Simulation summary

* UOCl2 (#55): r²SCAN+U Pugh's ductility index (B/G) 1.92, compressional wave velocity 3.10 km/s, S-wave velocity V_S 1.72 km/s, average sound speed v_avg 1.91 km/s, Debye characteristic temperature 200 K, κ_ph,min 0.45 W/m-K
* YIr3Ge2 (#191): r2SCAN meta-GGA real permittivity ε′ at 633 nm 1.4, imaginary permittivity ε″ at 633 nm 22
* YScMg (#107): r2SCAN meta-GGA bare Drude plasma energy 2.83 eV, minimum unscreened ħω_p over polarizations 2.55 eV, lowest volume plasmon energy E_p 11.98 eV, LSPR quality factor −ε′/ε″ (λ = 633 nm) 0.03, total solar absorptance of an opaque surface 42 %, visible light transmittance of a 10 nm film 24 %
* YSc2P3 (#71): r2SCAN meta-GGA bare Drude plasma energy 2.35 eV, lowest volume plasmon energy E_p 0.58 eV, width of the transparent window on the high-energy side of the plasmon 0.26 eV, total solar absorptance of an opaque surface 60 %, visible light transmittance of a 10 nm film 34 %, width of the energy range where the principal components of Re ε differ in sign 0.00 eV
* SrCr2SnO6 (R3): r²SCAN+U 15 component of the elastic stiffness tensor in Voigt notation 7.7 GPa
* Ba3Zn2In4 (#12): r2SCAN meta-GGA ratio of absorption cross-section to particle volume for a small sphere suspended in water at wavelengths of 400 to 700 nm 18 μm²/μm³, ratio of absorption cross-section to particle volume for a small sphere suspended in water at wavelengths of 700 to 1350 nm 4.1 μm²/μm³
* Fe2Ni3Pd4 (#12): r2SCAN meta-GGA Fermi-level density of states 0.88 per eV per atom
* YWB3 (P21/m): r2SCAN meta-GGA 11 component of the elastic stiffness tensor in Voigt notation 429 GPa, 12 component of the elastic stiffness tensor in Voigt notation 81.8 GPa, 13 component of the elastic stiffness tensor in Voigt notation 126 GPa, 22 component of the elastic stiffness tensor in Voigt notation 491 GPa, 23 component of the elastic stiffness tensor in Voigt notation 106 GPa, 33 component of the elastic stiffness tensor in Voigt notation 422 GPa
* La3CoCu (#2): r2SCAN meta-GGA magnetization M 0.00 μB per atom
* CaYIn6 (#123): r2SCAN meta-GGA ε_2^inter(3 eV) 7.6, ε_2^inter(5 eV) 6.1
* Ta3MoMn8 (P3m1): r2SCAN meta-GGA largest sphere-integrated spin magnetisation 2.82 μB
* Mn2CoSi (Pmmm): r2SCAN meta-GGA magnetization M 0.54 μB per atom
* Mg3NiPd2Ga3 (#189): r2SCAN meta-GGA (remark: metallic, and in good metals electrons carry most of the heat) Pugh's ductility index (B/G) 2.54, compressional wave velocity 4.78 km/s, S-wave velocity V_S 2.43 km/s, average sound speed v_avg 2.72 km/s, Debye characteristic temperature 324 K, κ_ph,min 0.86 W/m-K
* K3TcO4 (Pmn21): r2SCAN meta-GGA mean K Bader volume 20.9 Å³, mean Tc Bader volume 18.7 Å³, mean O Bader volume 18.2 Å³
* K3AgNp2S6 (C2/m): r²SCAN+rVV10 m_h at 6° to [100] 3.4 mₑ, m_h* (6° from c*) 13 mₑ, hole effective mass along the b axis 35 mₑ
* TaNi2TeSe2 (#11): r²SCAN+rVV10 resistivity–mean free path product along the worst axis 120 ×10⁻¹⁶ Ω m²
* K2Cr2O7 (#2): r²SCAN shifted to the HSE06 gap threshold energy for direct absorption of 1 per micrometer 4.28 eV, calculated energy difference ΔE (absorption onset minus band gap) 0.02 eV, threshold energy for direct absorption of 10 per micrometer 4.34 eV, α at 589 nm (direct transitions only) 0.00 per μm, theoretical maximum power conversion efficiency of a 0.5 μm thick solar cell from direct absorption 0.0 %
* LiSbBr4 (#10): r²SCAN+rVV10 electron effective mass 0.51 mₑ
* BaMg11Zn (C2/m): r2SCAN meta-GGA 5p orbital population per Ba atom (occupied states) 6.0, barium 5p band centre (filled states only, Fermi level at zero) -13.68 eV, 3d orbital population per Zn atom (occupied states) 10, zinc 3d band centre (filled states only, Fermi level at zero) -7.39 eV
* SrAgGa3 (#119): r2SCAN meta-GGA spectral position of the reflectivity minimum 670 nm, minimum reflectance of the dip 48 %
* ZrNiB4 (Cmmm): r2SCAN meta-GGA ratio of absorption cross-section to particle volume for a small sphere suspended in water at wavelengths of 400 to 700 nm 15 μm²/μm³, ratio of absorption cross-section to particle volume for a small sphere suspended in water at wavelengths of 700 to 1350 nm 6.3 μm²/μm³
* Pd2Al5 (#15): r2SCAN meta-GGA shear modulus of elasticity 58.3 GPa, elastic modulus 151 GPa, Poisson's ratio 0.30, mass per unit volume 5.20 g/cm3, incompressibility K 123 GPa, universal anisotropic index 0.39
* KVPS5 (#12): r²SCAN+rVV10 m_e* along b 1.7 mₑ
* LaRuF6 (#225): r2SCAN meta-GGA abs(C_Q) for Ru 275 MHz, highest Ru NQR frequency 82.4 MHz, principal EFG component V_zz at the F site 12.1 ×10²¹ V/m², EFG asymmetry parameter η at the F site 0.32